We ran r²SCAN on the (10-10) surface of Y6Ga2Al (space group P-62m) (13.5 Å film) and found that its density of states within about 0.2 eV of the Fermi level is 1.130 states/eV per atom.

When CaZrP (space group No. 129) is calculated with HSE, the density of states within about 0.2 eV of the Fermi level is 0.197 states/eV per atom.

We ran GGA-PBEsol on La$_{3}$Ni$_{2}$N$_{3}$P$_{2}$(100) (space group No. 139) (t$_{film}$ = 3.8 Å) and found that its density of states within about 0.2 eV of the Fermi level is 0.487 states/eV per atom.

When hcp calcium metal(0001) (t$_{film}$ = 12.8 Å) is calculated with GGA-PBEsol (remark: doubtful), the density of states within about 0.2 eV of the Fermi level is 1.464 states/eV per atom.

We ran r²SCAN on YbPb(101) (space group No. 123) (t$_{film}$ = 8.3 Å) (remark: doubtful) and found that its density of states within about 0.2 eV of the Fermi level is 1.752 states/eV per atom.

When the (100) surface of CaNi2Ga2 (space group P4/nmm) (8.2 Å film) is calculated with r²SCAN, the density of states within about 0.2 eV of the Fermi level is 0.555 states/eV per atom.

We ran HSE06+D3(BJ) on a free-standing 2D crystal of PtV$_{2}$S$_{6}$ (space group No. 12) (1-layer) and found that its density of states within about 0.2 eV of the Fermi level is 0.125 states/eV per atom.

We ran HSE on Ba$_{6}$O$_{5}$F(010) (space group No. 12) (t$_{film}$ = 17.4 Å) and found that its density of states within about 0.2 eV of the Fermi level is 0.253 states/eV per atom.

We ran WC on CaCu$_{4}$Zn$_{2}$ (space group No. 139) and found that its density of states within about 0.2 eV of the Fermi level is 0.354 states/eV per atom.

We ran HISS+SOC on Ca$_{4}$SnP(101) (space group No. 123) (t$_{film}$ = 4.1 Å) and found that its density of states within about 0.2 eV of the Fermi level is 0.535 states/eV per atom.

We ran HSE on MoCoNi$_{2}$Si$_{5}$(100) (space group No. 44) (t$_{film}$ = 3.8 Å) and found that its density of states within about 0.2 eV of the Fermi level is 0.476 states/eV per atom.

When the (010) surface of TiVO3 (space group P21/m) (10.1 Å film) is calculated with GGA-PBEsol (remark: doubtful: the cell isn't fully relaxed), the density of states within about 0.2 eV of the Fermi level is 0.464 states/eV per atom, the spin polarisation near the Fermi level is -4.86 % and the largest spin moment on one atom is 0.556 μB.